Computed values

Q: What does PBEsol ΔSCF on r2SCAN+rVV10 geometries give for a surface Cu atom (bonded to 9 Cu, and to N of the adsorbate; 0.1 Å above the adsorbate-free surface's top heavy atom; one of 3 alike) beside adsorbed atomic N on adsorbate-free Cu (111) facet (coverage 1.14 per nm²)?
A: The core-level Cu 2p3/2 binding energy (from the Fermi level, calibrated to one measured line) is 932.80 eV and the core-level Cu 2p3/2 binding-energy shift (relative to the substrate's own line) is -0.01 eV.

Q: What does rev-vdW-DF2 give for Hf_Mo in the first atomic plane of stepped Mo(321) (remark: this method missed its lab check on pure metals)?
A: The substitution energy (Hf taken from solid Hf, Mo returned to solid Mo) is -0.99 eV and the segregation energy (from the like site 4.0 Å deep, negative if this site is favored) is -0.54 eV.

Q: What does r²SCAN give for Ti-doped monoclinic HfO₂ (P21/c) with 18.8% of cation sites substituted (stress-free, one quasi-random Hf26Ti6O64 cell) (remark: not checked against measurements)?
A: The shortest edge of the pseudocubic cell is 5.063 Å, the middle edge of the pseudocubic cell is 5.127 Å and the longest edge of the pseudocubic cell is 5.270 Å.

Q: What does r²SCAN give for a Zn atom (bonded to 4 O; 3.81 Å from the defect) at an O vacancy holding one H (charge +1; as H on metal; the missing O was bonded to 1 In and 3 Zn; nearest metals Zn at 1.9 Å, In at 2.1 Å, Zn at 2.3 Å, Zn at 2.8 Å and Zn at 3.2 Å) in a-In-Zn-O (cation ratio In:Zn = 1:3) (remark: not checked against measurements; a learned potential made the glass; without the cell's charged background, about 0.2 eV higher per unit of positive charge; with the core hole its sign may differ)?
A: The initial-state Zn 1s binding-energy shift (relative to its element's mean in the defect-free film) is 0.70 eV and the initial-state Zn 1s binding-energy shift (relative to the same atom without the defect) is 0.11 eV.

Task: estimate the PBE0-D3(BJ) on r2SCAN+rVV10 geometries result for the reaction Si-O + NH3 → Si-NH2 + H-O of one molecule with one Si-O bond in amorphous carbon-doped silicon oxide (SiCOH) with a methyl/Si molar ratio of two thirds (represented by Si₂₇C₁₈O₄₅H₅₄) (lowest found in a search over such bonds) (remark: barely checked against measurements; the glass is a bond-switching model; probably about 0.2 eV too low, to judge by coupled cluster on molecules).
Answer: transition-state energy (relative to the free gas and the empty glass) 0.98 eV

Task: estimate the HSE06 at r2SCAN's lattice result for the Bi-H pair (Bi(Si)–Hᵢ) in Si (charge 0, C3v symmetry, local vibrational mode: the highest of 2, mainly a stretch of Si-H).
Answer: harmonic wavenumber (64-site cell, one k-point) 1820 cm-1

Task: estimate the CCSD(T)//ωB97X-D3(BJ) result for gaseous TeMeCl (name: chloro(methyl)tellurium) (remark: not checked against measurements).
Answer: vertical ionization energy 8.39 eV, adiabatic ionization energy 8.35 eV, vertical electron affinity 0.35 eV, adiabatic electron affinity 1.43 eV and anion vertical detachment energy 2.40 eV

Q: What does DD-PBE0 on HSE06 geometries give for Cu on Zn's site next to a vacancy of Zn in wurtzite ZnO (space group P63mc) (charge 0, spin 3/2, about C1 symmetry, nucleus: Zn with 4 O at 1.94 to 2.00 Å, 5.63 Å from the atom with the most spin) (remark: sensitive to the k-mesh; the isotropic part lacks core polarization)?
A: The isotropic ⁶⁷Zn hyperfine coupling a is -6.00 MHz and the axial ⁶⁷Zn hyperfine coupling b (A∥ = a + 2b) is -0.58 MHz.

Task: estimate the scalar-relativistic r2SCAN result for an isolated Ca⁰–Kr⁰ atom pair (lowest electronic state found, positive if the Kr end is positive).
Answer: dipole moment (0.25 Å apart) 2.87 D, dipole moment (0.3 Å apart) 2.22 D, dipole moment (0.35 Å apart) 1.49 D, dipole moment (0.4 Å apart) 1.77 D, dipole moment (0.45 Å apart) -2.24 D and dipole moment (0.5 Å apart) -2.07 D

Q: What does r2SCAN ΔSCF on r2SCAN+rVV10 geometries give for a surface O atom (bonded to 2 H and Al; donating an H bond to Cl, donating an H bond to O; 0.1 Å above the adsorbate-free surface's top heavy atom) beside reacted SiCl4 (split into Cl3Si (on O) and Cl (with no bond to the surface)) on AlN(101̄0) with one OH on each surface Al atom and one H on each surface N atom (coverage 1.08 per nm²) (remark: its lab check passed, but had no case like this; the surface is metastable, as it has a lower form; other products may be lower)?
A: The core-level O 1s binding energy (from the vacuum level of the adsorbate-free surface, calibrated to one measured line) is 538.40 eV.

Q: What does r2SCAN with HSE06 band edges give for Fe at the Ga position in β-Ga₂O₃ (space group C2/m, No. 12) (on the 4i site with 6 O neighbours at a mean 2.00 Å, with the pure elements as reservoirs) (remark: not checked against measurements)?
A: The formation energy with Fermi level in mid gap is 1.26 eV and the most stable charge with Fermi level in mid gap is 0.00 e.

Q: What does r²SCAN give for the 11 O atoms (those within 4 Å of the defect) at an O vacancy holding one H (charge -1; as H on metal; the missing O was bonded to 1 In, 1 Ga and 2 Zn; nearest metals Ga at 1.9 Å, Zn at 2.0 Å, Zn at 2.3 Å, In at 2.9 Å and Zn at 3.5 Å) in amorphous In-Ga-Zn-O (In:Ga:Zn = 1:3:6) (remark: not checked against measurements; a learned potential made the glass; it may ionize in a larger cell; metals trap two of the electrons, and in HSE06 such forms are almost never as stable as charge +1; without the cell's charged background, about 0.2 eV higher per unit of positive charge)?
A: The mean initial-state O 1s binding-energy shift (relative to the same atoms without the defect) is 0.00 eV.

Q: What does r²SCAN give for Ge (Fd-3m) doped with 1.56 at.% substitutional P (6.8×10²⁰ cm⁻³) (periodic array of neutral dopants, at the undoped r2SCAN lattice, no spin-orbit coupling, conduction band edge taken at L) (remark: the same calculation in HSE06 missed its lab check)?
A: The rise of the absorption edge (undoped host with as many electrons in rigid bands) is 0.504 eV, the optical effective mass (undoped host with as many electrons in rigid bands) is 0.167 m_e and the unscreened plasma energy (undoped host with as many electrons in rigid bands) is 2.37 eV.

Task: estimate the r2SCAN-D4//ωB97X-D3(BJ) result for the gas-phase dissociation Cu(PH3) → Cu + PH3 (remark: not checked against measurements).
Answer: bond dissociation energy at 0 K 0.76 eV

Task: estimate the HSE06+D3(BJ)//r2SCAN+rVV10 result for Ti4 adsorbed on single-layer 1T-HfS₂ (lowest form found, unreacted with the surface) (remark: the same calculation in r2SCAN+rVV10 missed its lab check).
Answer: binding energy per atom against isolated adatoms (positive if bound) -0.26 eV, binding energy per atom against free atoms (positive if bound) 3.74 eV and energy to split into adsorbed clusters of 2 and 2 atoms -0.65 eV

Task: estimate the DD-PBE0 on HSE06 geometries result for interstitial C next to interstitial C in C (space group Fd-3m) (charge +1, spin 1/2, about C2h symmetry, nucleus: C with 4 C at 1.33 to 1.54 Å, 1.33 Å from the atom with the most spin, mean of 4 alike).
Answer: isotropic ¹³C hyperfine coupling a -10.2 MHz, axial ¹³C hyperfine coupling b (A∥ = a + 2b) -2.15 MHz and net spin on the atom (in its Voronoi cell) 0.010 electrons

Task: estimate the HSE06 ΔSCF on r2SCAN geometries result for an O atom (neighbours Ga at 1.85 Å (which has 4 O), Ga at 1.96 Å (4 O), Zn at 2.00 Å (4 O); 2.29 Å from the defect) at an O vacancy (charge +2; the missing O was bonded to 1 In, 1 Ga and 1 Zn; nearest metals In at 1.9 Å, Zn at 2.0 Å, Ga at 2.5 Å, Ga at 3.1 Å and Ga at 3.3 Å) in amorphous InGaZnO₄ generated with a cooling rate of 270 K/ps (remark: not checked against measurements; a learned potential made the glass; without the cell's charged background, about 0.2 eV higher per unit of positive charge).
Answer: core-level O 1s binding-energy shift (relative to its element's mean in the defect-free film) 0.87 eV

Task: estimate the rev-vdW-DF2//r2SCAN+rVV10 result for the reaction O-H* + SiMe3(NMe2) → O-SiMe3* + HNMe2 (SiMe3(NMe2) = (dimethylamino)trimethylsilane) on amorphous WO3 with 4.1 OH per nm² (a model of tungsten's native oxide) (1.46 nm² cell) (remark: not checked against measurements; one patch of a glass that a learned potential made).
Answer: reaction energy (from the separated reactants to the adsorbed products) -0.73 eV, reaction energy (from the separated reactants to the separated products) -0.67 eV and desorption energy of the gaseous product 0.05 eV

Task: estimate the PBEsol on HSE06 geometries result for the C-N pair (Cᵢ–Nᵢ) in 4H-SiC (4H polytype, charge 0, spin 1/2, about C1 symmetry, nucleus: N with 1 C at 1.43 Å and 2 Si at 1.65 to 1.72 Å, part of the defect, 2.22 Å from the atom with the most spin) (remark: this charge is never the stable one).
Answer: isotropic ¹⁴N hyperfine coupling a -0.19 MHz, axial ¹⁴N hyperfine coupling b (A∥ = a + 2b) -0.46 MHz and net spin on the atom (in its Voronoi cell) 0.019 electrons

Task: estimate the PBE0-D3(BJ) result for the gas-phase reaction VBr4 + H2O → VBr3(OH) + HBr (remark: not checked against measurements; the barrier from the reactants' complex may be much higher).
Answer: activation enthalpy at 298 K (one step, from separated reactants) 38.0 kJ/mol and activation entropy at 298 K and 1 bar (one step, from separated reactants) -135 J/(mol K)

Q: What does HSE06 give for an O vacancy near the interface of amorphous SiO2 on amorphous InGaZnO4 (0.8 Å into the amorphous InGaZnO4 from interface 1, total charge +2, reaction: among the atoms of H in the O vacancy + H on a nearby anion, a step that breaks In-O, Zn-O, Zn-O, O-H and Si-H and forms Ga-O, In-O, Zn-O, O-H and Si-H) (remark: one path at one site in one model; an end point may not be fully relaxed; may include a change elsewhere in the stack; the path dips below its start; the reactants have a lower arrangement; not checked against measurements)?
A: The reaction energy (final less initial state) is -0.63 eV.

Q: What does a collision-limit estimate on ωB97M-V//PBE0-D3(BJ) with Lindemann falloff give for the gas-phase reaction MoOF4 → MoF4 + O (remark: not checked against measurements; unsure, as CCSD(T) disagrees)?
A: The log10 of an upper bound on the rate constant in s⁻¹ (300 °C, in 100 Pa of N2) is -31.2.

Task: estimate the r2SCAN+rVV10 result for wurtzite Al₀.₇₅Sc₀.₂₅N:Si with 6.25% cation-site substitution and 2.08% of cation sites vacant for charge compensation (stress-free, one quasi-random Al32Sc12Si3N48 cell, uniform polarization reversal through the layered hexagonal structure).
Answer: volume per cation site (at the transition state) 21.13 Å³, c/a ratio (at the transition state) 1.276 and calculated band gap (at the transition state) 2.4 eV

Task: estimate the HISS result for amorphous indium gallium oxide (In:Ga = 2:1 in atomic ratio) with interstitial hydrogen (remark: a learned potential made the glass; not checked against measurements).
Answer: standard deviation over sites of the lowest single-hop barrier (charge +1, the proton moves to another O) 0.29 eV

Task: estimate the HSE06 result for the B-C pair (B(Si)–C(N)) in beta-Si₃N₄ (space group P6₃/m, No. 176) (charge +1, spin 1/2, on the N site with 3 Si at a mean 1.73 Å, about C1 symmetry, nucleus: Si with 3 N at 1.71 to 1.73 Å and 1 C at 1.88 Å, 1.88 Å from the atom with the most spin) (remark: the isotropic part lacks core polarization).
Answer: principal ²⁹Si hyperfine value (smallest in size) 22.6 MHz, principal ²⁹Si hyperfine value (middle in size) 26.7 MHz and principal ²⁹Si hyperfine value (largest in size) 29.9 MHz

Q: What does harmonic transition-state theory on rev-vdW-DF2 give for the Langmuir–Hinshelwood step cyclo[CH(O)CH₂CH₂CHCHCH](a) + O(a) → cyclo[CH(O)CH₂CHCHCHCH](a) + OH(a) over Ru(101̄5) (remark: this method missed its lab check on barriers)?
A: The log10 of the forward rate constant in s⁻¹ (200 °C, per site at unit coverages) is -0.3, the log10 of the forward rate constant in s⁻¹ (300 °C, per site at unit coverages) is 2.1, the log10 of the forward rate constant in s⁻¹ (400 °C, per site at unit coverages) is 3.7 and the log10 of the backward rate constant in s⁻¹ (300 °C, per site at unit coverages) is 0.8.

Task: estimate the PBE0-D3(BJ) on r2SCAN+rVV10 geometries result for one H2 molecule in glassy SiO₂ of low density (at one cell's lowest site, centred 3.05 Å from the nearest atom of the undisturbed glass, closest contact H to O 2.75 Å) (remark: not checked against measurements; the glass is a bond-switching model).
Answer: solution energy (from the free gas, negative if bound) -0.15 eV

Task: estimate the HSE06 result for a Si atom (bonded to 3 Si at 2.38 to 2.40 Å; 0.0 Å from the defect's centre; 0.2 Å into the Si from the Si/SiO2 interface at the channel's lower face) at a Si dangling bond (backed by three Si) (charge -1; 0.2 Å into the Si from the Si/SiO2 interface at the channel's lower face) in a stack of HfO2/nitrided SiO2 on Si(001) (remark: one small model of the interface).
Answer: intrinsic-atomic-orbital (IAO) charge of Si (ground state) -0.31 e

Q: What does PBEsol give for pseudomorphic Co on graphene (remark: the same calculation in r2SCAN+rVV10 missed its lab check on wetting)?
A: The energy per atom to add monolayer 1 from the unstrained bulk metal (negative if it wets) is 1.74 eV, the energy per atom to add monolayer 2 from the unstrained bulk metal is -0.29 eV, the energy per atom to add monolayer 3 from the unstrained bulk metal is 0.05 eV, the change in surface energy from the first monolayer, against the bulk metal is 5.32 J/m² and the binding energy per atom of the first monolayer against free atoms (positive if bound) is 4.08 eV.

Task: estimate the PBEsol result for the CsCl-type RuAl(110) / C54 TiSi2(001) junction (listed from the bottom up, matched at 8:5 surface cells, strained by up to 1.1%, each crystal's close-packed rows turned from the last one's by 24°, with a the shortest axis and c the longest) (remark: the same calculation in r2SCAN missed its lab check; an idealized interface).
Answer: work of adhesion (between the lower RuAl and the upper TiSi2) 4.24 J/m²

Task: estimate the r²SCAN result for C trapped at a vacancy of Al in Al3Sc (space group Pm-3m) (C next to 3 Al and 2 Sc).
Answer: Bader charge of C -2.76 e and Bader volume of C 19.1 Å³

Q: What does r2SCAN+rVV10 on rev-vdW-DF2 geometries give for an ordered monolayer of the phosphonic acid C11H25O4P (R-PO(OH)2 → RPO3H* + ½ H2, R = 11-hydroxyundecyl) on bare W(110) (3.54 molecules per nm², 1 per cell) (remark: not checked against measurements)?
A: The reaction energy per molecule (from the uncoated surface and the gas, negative if favourable) is -3.83 eV and the work function of the uncoated surface is 5.02 eV.